1. Lu15TaW7TcO48 (P1): r2SCAN meta-GGA enthalpy of formation -3.22 eV per atom
2. ZnSbSe2S (P-3m1): r2SCAN+rVV10 enthalpy of formation -0.43 eV per atom
3. ReTeSe (P-1): r2SCAN+rVV10 enthalpy of formation -0.29 eV per atom
4. GaTaTe2 (P-6m2): r2SCAN meta-GGA enthalpy of formation -0.11 eV per atom
5. Cs2PdAu2 (Cmcm): r2SCAN+rVV10 enthalpy of formation -0.19 eV per atom
6. KPd4Se2Cl4 (P-42m): r2SCAN meta-GGA enthalpy of formation -0.83 eV per atom
7. Mg2Ga2O3 (R-3m): r2SCAN meta-GGA enthalpy of formation -1.94 eV per atom
8. ScRu2Ga (Fm-3m): r2SCAN meta-GGA enthalpy of formation -0.46 eV per atom